zincblende InP, complex formed by a H interstitial defect and a substitutional B impurity at the In site, energetically preferred configuration in each charge state; DD-r2SCAN; charge-state -1 relaxation volume, Fermi level pinned to the valence band edge -24.7 Å³; relaxation volume ΔV$_{rel}$ of the -1 charge state, Fermi energy at the conduction band edge -38.8 Å³; ∂E^f/∂ε$_{biax}$, (001) plane, tensile ε > 0, q = -1, E$_F$ = VBM 100 meV/%; strain derivative of the defect formation energy for uniaxial stress along [110] (tensile strain positive), charge state -1, E$_F$ at the VBM, minimum over defect orientations 14 meV/%; strain coefficient of the formation energy (tension positive) for uniaxial loading along [110] with free lateral relaxation, most positive over orientations, charge -1, Fermi level at E$_V$ 85 meV/%
zinc-blende GaP in F-43m, interstitial B, in the lowest form on its migration path; HSE06 hybrid DFT (remark: not checked against measurements); charge-state +1 relaxation volume, Fermi level pinned to the valence band edge 16.2 Å³; relaxation volume ΔV$_{rel}$ of the +1 charge state, Fermi energy at the conduction band edge 13.0 Å³
diamond cubic Si, Li interstitial defect, most stable configuration on the diffusion path; DFT (PBEsol) (remark: the same calculation in r2SCAN missed its lab check); charge-state +1 relaxation volume, Fermi level pinned to the valence band edge 6.3 Å³; relaxation volume ΔV$_{rel}$ of the +1 charge state, Fermi energy at the conduction band edge 3.3 Å³
β-Si$_3$N$_4$ in P6$_3$/m, hexagonal, substitutional Ge impurity at the Si site, energetically preferred configuration in each charge state; r2SCAN meta-GGA (remark: not checked against measurements); relaxation volume in charge state 0 4.1 Å³; rate of change of formation energy with (001) in-plane biaxial tensile strain at charge 0 -102 meV/%; lowest slope of formation energy vs. tensile strain among defect orientations, uniaxial stress along [100], charge 0 -34 meV/%; strain sensitivity of the defect formation energy under [100] uniaxial tensile stress, signed maximum over orientations (q = 0) -24 meV/%
MgO in Fm-3m, cubic, complex formed by a substitutional N impurity at the O site and a substitutional B impurity at the Mg site, energetically preferred configuration in each charge state; HSE06 hybrid DFT (remark: not checked against measurements); relaxation volume in charge state 0 3.1 Å³; minimum dE_f/dε over defect orientations for biaxial tensile strain in the (001) plane, charge state 0 -61 meV/%; maximum dE_f/dε over defect orientations for biaxial tensile strain in the (001) plane, charge state 0 -36 meV/%; lowest slope of formation energy vs. tensile strain among defect orientations, uniaxial stress along [110], charge 0 -52 meV/%; strain sensitivity of the defect formation energy under [110] uniaxial tensile stress, signed maximum over orientations (q = 0) 14 meV/%
B20 CoSi in P213, As on Si's site; r2SCAN meta-GGA (remark: a doubtful electronic state; not checked against measurements); V$_{rel}$ 3.1 Å³; slope of the defect formation energy versus biaxial strain in the (001) plane (tensile positive) -58 meV/%; dE_f/dε (uniaxial stress ∥ [100], tensile ε > 0) -21 meV/%
MnP-type NiSi, substitutional Cr impurity at the Ni site; DFT (PBEsol) (remark: not checked against measurements); V$_{rel}$ 3.0 Å³; on-site magnetic moment of the solute 0.2 Bohr magnetons; difference in total spin moment between the defective and perfect supercells, M(defect) − M(perfect) 0.2 Bohr magnetons; slope of the defect formation energy versus biaxial strain in the (001) plane (tensile positive) 28 meV/%; dE_f/dε (uniaxial stress ∥ [100], tensile ε > 0) -38 meV/%
wurtzite AlN, complex formed by a vacant Al site and a substitutional Zr impurity at the Al site, most stable configuration on the diffusion path; r2SCAN meta-GGA (remark: a rival form or path lies close; not checked against measurements); charge-state -2 relaxation volume, Fermi level pinned to the valence band edge 10.7 Å³; relaxation volume ΔV$_{rel}$ of the -2 charge state, Fermi energy at the conduction band edge -2.8 Å³
BN in F-43m, cubic, H interstitial defect, energetically preferred configuration in each charge state; r2SCAN meta-GGA (remark: not checked against measurements); charge-state -1 relaxation volume, Fermi level pinned to the valence band edge 4.7 Å³; relaxation volume ΔV$_{rel}$ of the -1 charge state, Fermi energy at the conduction band edge 4.1 Å³; ∂E^f/∂ε$_{biax}$, (001) plane, tensile ε > 0, q = -1, E$_F$ = VBM -179 meV/%; strain derivative of the defect formation energy for uniaxial stress along [110] (tensile strain positive), charge state -1, E$_F$ at the VBM, minimum over defect orientations -101 meV/%; strain coefficient of the formation energy (tension positive) for uniaxial loading along [110] with free lateral relaxation, most positive over orientations, charge -1, Fermi level at E$_V$ -79 meV/%
tetragonal MoSi$_2$, substitutional Nb impurity at the Mo site; r2SCAN meta-GGA (remark: not checked against measurements); V$_{rel}$ 3.2 Å³; slope of the defect formation energy versus biaxial strain in the (001) plane (tensile positive) -27 meV/%; dE_f/dε (uniaxial stress ∥ [100], tensile ε > 0) -10 meV/%
diamond (C), substitutional Mn, energetically preferred configuration in each charge state; HSE06 hybrid DFT; charge-state +1 relaxation volume, Fermi level pinned to the valence band edge 8.9 Å³; relaxation volume ΔV$_{rel}$ of the +1 charge state, Fermi energy at the conduction band edge 9.7 Å³; ∂E^f/∂ε$_{biax}$, (001) plane, tensile ε > 0, q = +1, E$_F$ = VBM -459 meV/%; strain derivative of the defect formation energy under uniaxial tension along [110], charge state +1, Fermi level at the VBM -227 meV/%
hcp Ru in P63/mmc, Sn on Ru's site next to a vacancy of Ru, in the lowest form on its migration path; r2SCAN meta-GGA (remark: a rival form or path lies close; the same calculation in PBEsol missed its lab check); V$_{rel}$ 1.8 Å³
monoclinic HfO2 in P21/c, interstitial H next to interstitial N, in its lowest form at each charge; r2SCAN meta-GGA (remark: not checked against measurements); relaxation volume in charge state 0 2.6 Å³; rate of change of formation energy with (001) in-plane biaxial tensile strain at charge 0 -86 meV/%; slope of defect formation energy vs. axial tensile strain, uniaxial stress in the [100] direction, q = 0 24 meV/%
Pd2Si in P-62m, H trapped at a vacancy of Pd, the lowest of the inequivalent Pd sites, H next to 2 Pd; r2SCAN meta-GGA (remark: rough, from a coarse k-mesh); V$_{rel}$ -0.4 Å³
alpha-quartz SiO$_2$ in P3$_2$21, trigonal, vacant O site, energetically preferred configuration in each charge state; DD-r2SCAN (remark: not checked against measurements); relaxation volume in charge state 0 -9.9 Å³; rate of change of formation energy with (001) in-plane biaxial tensile strain at charge 0 35 meV/%; lowest slope of formation energy vs. tensile strain among defect orientations, uniaxial stress along [100], charge 0 1 meV/%; strain sensitivity of the defect formation energy under [100] uniaxial tensile stress, signed maximum over orientations (q = 0) 44 meV/%
InGaZnO$_4$ in P2/m, monoclinic, complex formed by a vacant Ga site and a substitutional W impurity at the In site, cation-ordered structure, lowest-energy configuration for each charge state; HSE06 hybrid DFT (remark: not checked against measurements); charge-state +1 relaxation volume, Fermi level pinned to the valence band edge 4.0 Å³; relaxation volume ΔV$_{rel}$ of the +1 charge state, Fermi energy at the conduction band edge 7.7 Å³